Computed values

According to DFT-LDA, substitutional bromine on the sulfur site (BrS) (site 1 of 3) in Cu2ZnSnS4 (copper zinc tin sulfide) [Pmn21] (1-in-16 replacement) has a net magnetic moment of the simulation cell (spin only) of 0.926 μB and a maximum local spin moment of 0.235 μB.
According to HSE12, Au substituting for Cd (site 2 of 2) in Cd5HgSe6 [P31m] (1 in 15) (remark: doubtful) has a net magnetic moment of the simulation cell (spin only) of 1 μB.
At the LAK level, substitutional gallium on the carbon site (GaC) in NaHCN2 [Pbcm] (1-in-8 replacement) shows a net magnetic moment of the simulation cell (spin only) of 1 μB and a maximum local spin moment of 0.576 μB.
At the HLE17 level, neutral antisite gallium on the phosphorus sublattice (GaP) in Al3 As3 Ga1 P1 [Amm2] (64-atom supercell) shows a net magnetic moment of the simulation cell (spin only) of 1.982 μB and a maximum local spin moment of 0.344 μB.
According to vdW-DF2, substitutional copper on the silicon site (CuSi) in B20 cobalt monosilicide [P213] (1-in-16 replacement) (remark: doubtful: the moment doesn't fit the electron count, so bands are partly filled on this k-mesh) has a net magnetic moment of the simulation cell (spin only) of 2.52 μB and a maximum local spin moment of 0.232 μB.
According to DFT (PBEsol), substitutional arsenic on the sulfur site (AsS) in cesium lanthanum sulfide CsLaS2 [R-3m] (1-in-14 replacement) has a net magnetic moment of the simulation cell (spin only) of 1 μB and a maximum local spin moment of 0.243 μB.
At the r2SCAN+D3(BJ) level, substitutional bromine on the selenium site (BrSe) (site 3 of 7) in Al3 Ga5 Se7 Te1 [P3m1] (1-in-21 replacement) (remark: doubtful: the moment doesn't fit the electron count, so bands are partly filled on this k-mesh) shows a net magnetic moment of the simulation cell (spin only) of 0.625 μB and a maximum local spin moment of 0.033 μB.
At the DFT-LDA level, neutral antisite titanium on the zinc sublattice (TiZn) in Zn2TiO4 (dizinc titanate) [Fd-3m] (28-atom supercell) shows a net magnetic moment of the simulation cell (spin only) of 2 μB and a maximum local spin moment of 0.909 μB.
At the HSE06 hybrid DFT level, S substituting for Cl in UPO4Cl [Cmcm] (1 in 4) shows a net magnetic moment of the simulation cell (spin only) of 7 μB and a maximum local spin moment of 1.655 μB.
According to r2SCAN meta-GGA, a neutral selenium interstitial (Se_i) in copper manganese tungsten selenide Cu6MnWSe8 [P-4m2] (32-atom supercell) has a net magnetic moment of the simulation cell (spin only) of 6 μB and a maximum local spin moment of 3.856 μB.
At the DFT (PBEsol) level, a neutral Ba vacancy (6-fold site) in Ba4BiI5 [Immm] (30-atom cell) shows a net magnetic moment of the simulation cell (spin only) of 2 μB and a maximum local spin moment of 0.502 μB.
According to DFT (PBEsol), H substituting for O (site 2 of 3) in Ruddlesden–Popper Sr3Ti2O7 [I4/mmm] (1 in 14) (remark: doubtful: the cell isn't fully relaxed) has a net magnetic moment of the simulation cell (spin only) of 0.405 μB and a maximum local spin moment of 0.137 μB.